Simulation summary

Calculations on the reaction Mo(MeCp)(CO)2(NO) → O* + C8H7MoNO2* (Mo(MeCp)(CO)2(NO) = dicarbonyl(methylcyclopentadienyl)(nitrosyl)molybdenum) on bare C54-phase TiSi$_2$(001) (1.57 nm² cell) with r²SCAN+rVV10 (remark: other bonds change too; the slab has a lower form) yield a N–O separation at the saddle point for the bond that breaks of 1.73 Å, a lower bound for the imaginary normal-mode frequency of the first-order saddle point of 420 cm⁻¹ and a zero-point energy correction to the transition-state energy relative to the separated reactants of -0.05 eV.
With r²SCAN+rVV10, we obtain for the reaction Co(CO)3(NO) → O* + C3CoNO3* on bare copper(111) (0.88 nm² cell) a N–O separation at the saddle point for the bond that breaks of 1.80 Å and a lower bound for the imaginary normal-mode frequency of the first-order saddle point of 423 cm⁻¹.
Calculations on the reaction Mo(MeCp)(CO)2(NO) → O* + C8H7MoNO2* (Mo(MeCp)(CO)2(NO) = dicarbonyl(methylcyclopentadienyl)(nitrosyl)molybdenum) on bare molybdenum(110) (1.12 nm² cell) with r²SCAN+rVV10 yield a N–O separation at the saddle point for the bond that breaks of 1.60 Å, a lower bound for the imaginary normal-mode frequency of the first-order saddle point of 498 cm⁻¹ and a zero-point energy correction to the transition-state energy relative to the separated reactants of -0.11 eV.